crystal & system & method & remark & isotropic component of the ¹⁷O hyperfine tensor [MHz] & principal ¹⁷O hyperfine coupling constant of smallest magnitude [MHz] & principal ¹⁷O hyperfine coupling constant of intermediate magnitude [MHz] & largest-magnitude ¹⁷O A-tensor principal component [MHz] \\
\hline
amorphous oxide with a metal composition of In:Ga:Zn = 10:1:1 & O atom (neighbours In at 2.16 Å (which has 4 O), In at 2.31 Å (6 O), In at 2.33 Å (5 O), In at 2.59 Å (5 O), In at 2.62 Å (5 O); 2.99 Å from the defect) at an O vacancy (charge +1; the missing O was bonded to 3 In; nearest metals In at 2.2 Å, In at 2.3 Å, In at 2.8 Å, Zn at 3.6 Å and In at 3.7 Å) & HSE06 on r2SCAN geometries & not checked against measurements; a learned potential made the glass; it may ionize in a larger cell; this form is never the stable one in HSE06 & -86.0 & -69.0 & -71.0 & -120 \\